Simulation summary

AM05 predicts that KYPb2O6 (No. 121) (remark: doubtful: it includes the strain energy of another functional's geometry) has a ΔHf of -1.5 eV per atom. PBE+D3(BJ) gives β-Ge3N4 (No. 176) (initial structure: P63) a ΔHf of -0.1 eV per atom. In experiments on Ge3N4 (phase not stated), the formation enthalpy is -65.3 kJ/mol (298 K). PBE+D3(BJ) gives Mg2CaCl6 (No. 12) a ΔHf of -2.2 eV per atom. DFT-LDA predicts that Ga5AlAsSb5 (No. 25) has a ΔHf of -0.2 eV per atom. DFT (PBEsol) predicts that ZrCo3B2 (No. 191) has a ΔHf of -0.6 eV per atom. DFT (r2SCAN) gives Ta3Nb3Ge2 (No. 155) (remark: doubtful: it includes the strain energy of another functional's geometry) a ΔHf of -0.2 eV per atom. DFT (r2SCAN) gives Sr2CaTi2O7 (I4mm) (remark: doubtful: it includes the strain energy of another functional's geometry) a ΔHf of -3.4 eV per atom. SCAN predicts that TiVGeSi3 (No. 5) (remark: doubtful: it includes the strain energy of another functional's geometry) has a ΔHf of -0.4 eV per atom. DFT (r2SCAN) predicts that Fe3Co10Pd (No. 156) (remark: doubtful: it includes the strain energy of another functional's geometry) has a ΔHf of 0.1 eV per atom. PET-OMAD-S (machine-learned potential) predicts that Cd2Zn2SeTe3 (No. 160) has a ΔHf of -0.4 eV per atom. rev-vdW-DF2 gives GaBAsSb (R3m) a ΔHf of 0.2 eV per atom. rev-vdW-DF2 gives GeSnO2 (No. 99) a ΔHf of -1.3 eV per atom. WC predicts that ReMoO6 (No. 90) (remark: doubtful: it includes the strain energy of another functional's geometry) has a ΔHf of -1.8 eV per atom. PET-MAD-S 1.6 (machine-learned potential) gives Ba2Sn2N3F3 (No. 8) a ΔHf of -1.5 eV per atom. DFT (PBE) gives Ni2SiAs (No. 31) a ΔHf of -0.4 eV per atom. rev-vdW-DF2 gives Ni2TlS2 (No. 139) a ΔHf of -0.4 eV per atom. DFT (PBEsol) predicts that Li2BiNbO6 (No. 146) has a ΔHf of -2.0 eV per atom. DFT (PBE) predicts that SnPbGe2 (No. 156) has a ΔHf of 0.2 eV per atom. optB88-vdW gives ScSbSe2Te (No. 160) a ΔHf of -1.0 eV per atom. DFT (PBEsol) gives In2TeS (No. 11) a ΔHf of -0.3 eV per atom. DFT (PBEsol) gives In2GaAlP4 (No. 8) a ΔHf of -0.3 eV per atom. DFT (PBE) gives YScAl2N4 (No. 166) (remark: doubtful: it includes the strain energy of another functional's geometry) a ΔHf of -1.4 eV per atom. PET-OMat-S (machine-learned potential) predicts that ZrTiSi4 (No. 22) has a ΔHf of -0.5 eV per atom. DFT (PBE) predicts that NiCu (No. 141) has a ΔHf of 0.0 eV per atom. DFT (PBEsol) predicts that In3NSb2 (No. 156) has a ΔHf of 0.3 eV per atom. DFT (PBE) gives TiTa3C4 (P3m1) (remark: doubtful: it includes the strain energy of another functional's geometry) a ΔHf of -0.2 eV per atom. WC predicts that NiSnH3 (No. 63) (remark: doubtful: it includes the strain energy of another functional's geometry) has a ΔHf of 0.1 eV per atom. DFT (PBE) predicts that TiVSi4 (F222) has a ΔHf of -0.5 eV per atom. DFT (PBEsol) predicts that LaPtAl3 (No. 107) has a ΔHf of -0.8 eV per atom. DFT (PBEsol) gives BaCaZr2O6 (Amm2) a ΔHf of -3.3 eV per atom. DFT-LDA gives ZrSiC2 (No. 156) (remark: doubtful: it includes the strain energy of another functional's geometry) a ΔHf of 0.0 eV per atom. DFT (r2SCAN) gives HfW2MoO8 (No. 10) a ΔHf of -2.3 eV per atom.